Simulation summary

We ran DD-r2SCAN on N on O's site next to a vacancy of O in InGaZnO4 (space group P2/m) (with its cations ordered, on the O site with 2 Ga + 2 Zn neighbours at a mean 2.03 Å and the O site with 3 In + 1 Zn neighbours at a mean 2.12 Å, net spin 1 μB at charge +2 and 0 μB at charge +1, in a metastable form at charge +1) (remark: the pair isn't bound at some charges; such barriers missed their lab check, and real ones can be far lower) and found that its classical electron trapping barrier from configuration-coordinate potential energy curves, defect charge +2 before capture is 0.18 eV, its activation barrier for capture of an electron at charge +2, Marcus model is 0.11 eV, its classical hole trapping barrier from configuration-coordinate potential energy curves, defect charge +1 before capture is 0.34 eV and its nonradiative hole capture barrier in the Marcus approximation, charge state +1 before capture is 0.25 eV.
We ran r2SCAN on F on O's site next to interstitial H in monoclinic HfO2 (space group P21/c) (on the O site with 3 Hf neighbours at a mean 2.08 Å, net spin 1 μB at charge +1 and 0 μB at charge 0, in a metastable form at charge +1) (remark: one charge is never the lowest (negative U); one vibration describes it poorly; such barriers missed their lab check, and real ones can be far lower) and found that its classical electron trapping barrier from configuration-coordinate potential energy curves, defect charge +1 before capture is 0.15 eV and its activation barrier for capture of an electron at charge +1, Marcus model is 0.22 eV.
When interstitial N in beta-Si3N4 (space group P63/m) (net spin 1 μB at charge -2 and 0 μB at charge -3, in a metastable form at charge -2) is calculated with DD-r2SCAN (remark: one charge is never the lowest (negative U); an unsure charge correction; from an extrapolated curve; such barriers missed their lab check, and real ones can be far lower), the classical hole trapping barrier from configuration-coordinate potential energy curves, defect charge -3 before capture is 0.88 eV.
When interstitial C in 4H-silicon carbide (space group P63mc) (net spin moment: 2 μB for charge 0, 1 μB for charge -1, metastable defect configuration for charge -1) is calculated with HSE06 (remark: the spin is unsure; such barriers missed their lab check, and real ones can be far lower), the classical electron trapping barrier from configuration-coordinate potential energy curves, defect charge 0 before capture is 0.00 eV and the activation barrier for capture of an electron at charge 0, Marcus model is 0.00 eV.
When the Ca–vacancy complex (Ca_Ga–V_N) in gallium nitride (total magnetic moment 1 μB for q = +1 and 0 μB for q = 0) is calculated with HISS (remark: such barriers missed their lab check, and real ones can be far lower), the classical electron trapping barrier from configuration-coordinate potential energy curves, defect charge +1 before capture is 0.73 eV, the activation barrier for capture of an electron at charge +1, Marcus model is 0.69 eV and the nonradiative hole capture barrier in the Marcus approximation, charge state 0 before capture is 0.03 eV.
We ran HSE06 on a Zr-site vacancy in ordered Hf0.5Zr0.5O2 (space group Pc) (net spin moment: 1 μB for charge -3, 0 μB for charge -4, metastable defect configuration for charge -4) (remark: one charge is never the lowest (negative U); the carrier changes its orbital on the way; the host also self-traps holes; from an extrapolated curve; such barriers missed their lab check, and real ones can be far lower) and found that its classical hole trapping barrier from configuration-coordinate potential energy curves, defect charge -4 before capture is 0.02 eV.
We ran HSE06 on Se on Si's site in diamond cubic Si (space group Fd-3m) (net spin 1 μB at charge +1 and 0 μB at charge 0) (remark: from an extrapolated curve; such barriers missed their lab check, and real ones can be far lower) and found that its classical electron trapping barrier from configuration-coordinate potential energy curves, defect charge +1 before capture is 0.91 eV.
When Li replacing Ga in monoclinic gallium oxide (Ga site type: 6 × O at mean 2.00 Å, spin polarization 1 μB at q = -1 and 0 μB at q = -2, metastable minimum used for q = -1) is calculated with r2SCAN (remark: such barriers missed their lab check, and real ones can be far lower), the classical electron trapping barrier from configuration-coordinate potential energy curves, defect charge -1 before capture is 0.89 eV and the activation barrier for capture of an electron at charge -1, Marcus model is 1.33 eV.